zb-AlN:B,La with B on 12.5% and La on 12.5% of cation sites, relaxed lattice parameters and positions (zero stress), one Al₃₆B₆La₆N₄₈ SQS, no configurational averaging by DFT-LDA (remark: not checked against measurements) => lattice constant a 4.416 Å
zb-AlN:Sr,Sn with Sr on 12.5% and Sn on 12.5% of cation sites, relaxed lattice parameters and positions (zero stress), one Al₃₆Sr₆Sn₆N₄₈ SQS, no configurational averaging by DFT-LDA (remark: not checked against measurements) => lattice constant a 4.543 Å
Be+Ge co-substituted rocksalt AlN (cation-site fractions: 8.33% Be, 8.33% Ge), relaxed lattice parameters and positions (zero stress), one Al₄₀Be₄Ge₄N₄₈ SQS, no configurational averaging by DFT-LDA (remark: not checked against measurements) => lattice constant a 4.010 Å
Pca2₁ ZrO₂ with Si on 3.12% and Ce on 3.12% of the cation sites, relaxed lattice parameters and positions (zero stress), one Zr₃₀SiCeO₆₄ SQS, no configurational averaging by r²SCAN+rVV10 (remark: not checked against measurements) => lattice constant a 5.288 Å, lattice constant b 5.058 Å, lattice constant c 5.085 Å
Ti-site co-substituted CaTiO₃ perovskite (1 In + 1 Nb, 8-f.u. cell), most stable configuration found, fully relaxed, P1 symmetry, pseudocubic a ≤ b ≤ c by DFT (PBEsol) (remark: not checked against measurements) => lattice constant a 3.831 Å, lattice constant b 3.853 Å, lattice constant c 3.862 Å, volume per formula unit 56.98 Å³, mean bond angle at the anions that join octahedra 151.2 degrees, largest deviation of a cell angle from 90° 1.4 degrees
La-substituted Zn₀.₆₇Mg₀.₃₃O in the zinc blende structure, 8.33% of cation sites, charge-balanced by empty cation sites (4.17% of cation sites), relaxed lattice parameters and positions (zero stress), one Zn₂₆Mg₁₆La₄O₄₈ SQS, no configurational averaging by DFT-LDA (remark: not checked against measurements) => lattice constant a 4.555 Å
Sn-substituted Zn₀.₆₇Mg₀.₃₃O in the zinc blende structure, 4.17% of cation sites, charge-balanced by empty cation sites (4.17% of cation sites), relaxed lattice parameters and positions (zero stress), one Zn₂₈Mg₁₆Sn₂O₄₈ SQS, no configurational averaging by DFT-LDA (remark: not checked against measurements) => lattice constant a 4.524 Å
rutile (100) TiO₂/ZrO₂ SL, (m, n) = (7, 1) cation planes, stress σ = 0, SG P2, ideal rutile basis by r²SCAN+rVV10 (remark: not checked against measurements; the rutile cell can't hold a distortion that may lower it) => lattice constant a 4.620 Å, lattice constant b 4.609 Å, lattice constant c 2.995 Å, volume per formula unit 31.89 Å³, largest deviation of a cell angle from 90° 0.1 degrees
(111) BaTiO₃/BaZrO₃ perovskite SL, 1 and 1 cation planes in turn, stress-free, space group Fm-3m, pseudocubic axes a ≤ b ≤ c by DFT-LDA (remark: not checked against measurements) => lattice constant a 4.040 Å, lattice constant b 4.040 Å, lattice constant c 4.040 Å, volume per formula unit 65.93 Å³, mean bond angle at the anions that join octahedra 180.0 degrees
polar orthorhombic (Pca21) HfO2 with La on 12.5% of the cation sites and compensating vacancies on 3.12% of the O sites, with the dopants filling adjacent cation planes in turn, normal to the polar phase's c axis, stress-free, Hf28La4O62 cell by DFT (r2SCAN) (remark: not checked against measurements; the polar phase is strongly distorted) => lattice constant a 5.265 Å, lattice constant b 5.128 Å, lattice constant c 5.133 Å
(In, Y) co-doped layered hexagonal AlN with 12.5% In and 12.5% Y on the cation sites, layers held flat, relaxed lattice parameters and positions (zero stress), one Al₃₆In₆Y₆N₄₈ SQS, no configurational averaging by DFT (PBEsol) (remark: not checked against measurements) => lattice constant a 3.439 Å, lattice constant c 4.397 Å
Ca-site co-substituted CaTiO₃ perovskite (1 La + 1 Li, 8-f.u. cell), lowest-energy configuration found, zero stress, space group Pm, pseudocubic axes with a ≤ b ≤ c by DFT-LDA (remark: not checked against measurements) => lattice constant a 3.767 Å, lattice constant b 3.767 Å, lattice constant c 3.793 Å, volume per formula unit 53.81 Å³
layered hexagonal (held flat) AlN with C on 4.17% of the anion sites and O on 4.17% of the anion sites, stress-free, Al48C2N44O2 cell by DFT (r2SCAN) (remark: not checked against measurements) => lattice constant a 3.295 Å, lattice constant c 4.163 Å
perovskite SrZrO₃ with 1 Sr replaced by La and 1 O by N in a supercell of 8 formula units, lowest-energy configuration found, zero stress, space group Pm, pseudocubic axes with a ≤ b ≤ c by DFT (PBEsol) (remark: not checked against measurements) => lattice constant a 4.087 Å, lattice constant b 4.091 Å, lattice constant c 4.098 Å, volume per formula unit 68.50 Å³, mean bond angle at the anions that join octahedra 154.1 degrees, largest deviation of a cell angle from 90° 0.7 degrees
h-BN-like bulk GaN (layers kept flat) with 18.8% of the cations replaced by Ca and 6.25% of the N atoms removed for charge compensation, relaxed lattice parameters and positions (zero stress), one Ga₃₉Ca₉N₄₅ SQS, no configurational averaging by DFT-LDA (remark: not checked against measurements) => lattice constant a 3.377 Å, lattice constant c 4.686 Å
orthorhombic HfO₂ (Pca21, No. 29) with 6.25% of its cations replaced by La, one (001) cation plane being filled before the adjacent one is started, and 1.56% of its O sites left vacant to balance the charge, fully relaxed Hf₃₀La₂O₆₃ supercell by hybrid DFT (HSE06) (remark: not checked against measurements) => lattice constant a 5.269 Å, lattice constant b 5.069 Å, lattice constant c 5.096 Å
(Mg, Hf) co-doped layered hexagonal AlN with 8.33% Mg and 8.33% Hf on the cation sites, layers held flat, epitaxial constraint: wurtzite-phase (0001), biaxial strain +2%, single quasirandom configuration, Al₄₀Mg₄Hf₄N₄₈ by DFT-LDA (remark: not checked against measurements) => lattice constant a 3.218 Å, lattice constant c 4.323 Å
O-site co-substituted BaZrO₃ perovskite (1 N + 1 F, 8-f.u. cell), lowest-energy ordering among those sampled, stress-free, SG Pmm2, pseudocubic lattice parameters ordered a ≤ b ≤ c by r²SCAN+rVV10 (remark: not checked against measurements; its symmetry isn't settled) => lattice constant a 4.187 Å, lattice constant b 4.191 Å, lattice constant c 4.227 Å, volume per formula unit 74.18 Å³, mean bond angle at the anions that join octahedra 174.8 degrees
zb-GaN:Li,Ti with Li on 2.08% and Ti on 4.17% of cation sites, relaxed lattice parameters and positions (zero stress), one Ga₄₅Ti₂LiN₄₈ SQS, no configurational averaging by r²SCAN+rVV10 (remark: not checked against measurements) => lattice constant a 4.495 Å
perovskite SrTiO₃ with 6 Sr replaced by Ba and 6 Ti by Hf in a supercell of 8 formula units, single SQS, zero stress, space group Cm, pseudocubic a ≤ b ≤ c by DFT (PBEsol) (remark: not checked against measurements) => lattice constant a 4.092 Å, lattice constant b 4.092 Å, lattice constant c 4.115 Å, volume per formula unit 68.89 Å³, mean bond angle at the anions that join octahedra 169.7 degrees, largest deviation of a cell angle from 90° 0.1 degrees
perovskite CaTiO₃ with 4 K for Ca and 4 Ta for Ti per 8 formula units, one SQS realization, zero-stress geometry, s.g. P1, a ≤ b ≤ c in pseudocubic notation by DFT-LDA (remark: not checked against measurements) => lattice constant a 3.863 Å, lattice constant b 3.869 Å, lattice constant c 3.874 Å, volume per formula unit 57.90 Å³
(Mg, Si) co-doped layered hexagonal GaN with 16.7% Mg and 16.7% Si on the cation sites, layers held flat, epitaxial constraint: wurtzite-phase (0001), biaxial strain +2%, single quasirandom configuration, Ga₃₂Mg₈Si₈N₄₈ by DFT-LDA (remark: not checked against measurements) => lattice constant a 3.206 Å, lattice constant c 4.677 Å
polar orthorhombic (Pca21) Hf0.5Zr0.5O2 with Sn on 6.25% of the cation sites, (111) film at -2% biaxial strain, one quasi-random Hf15Zr15Sn2O64 cell by r²SCAN+rVV10 (remark: not checked against measurements) => lattice constant a 5.206 Å, lattice constant b 5.000 Å, lattice constant c 5.029 Å
In-substituted GaN in the layered hexagonal phase, kept flat, with In at 8.33% cation-site occupancy, epitaxial constraint: wurtzite-phase (0001), biaxial strain 0%, single quasirandom configuration, Ga₄₄In₄N₄₈ by DFT (r2SCAN) (remark: not checked against measurements) => lattice constant a 3.214 Å, lattice constant c 5.202 Å